Simulation summary

Formula  Space group  Method  B_0 [GPa]  lab value
Na  P63/mmc  r2SCAN  8  Na (Im-3m): bulk modulus = 6.8 GPa (300 K)
RuCoNbSc  No. 99  r2SCAN  158  -